WCaLiF₈ (space group #82) / r2SCAN+U / enthalpy of formation: -3.27 eV per atom
Sr4SeS3 (space group Pm-3m) / HSE06 / calculated E_gap: 3.35 eV